Computed values

Compound  Case  Method  Remark  Mean distance from H to 3 Ga neighbours (for the defect's H, 72-site cell, one k-point) [Å]  Net spin moment [μB]
wurtzite GaN  pair made of H at an interstitial site and a N vacancy, charge state +2, C_3v symmetry  DFT (r2SCAN)  the H fills the vacancy  2.082  0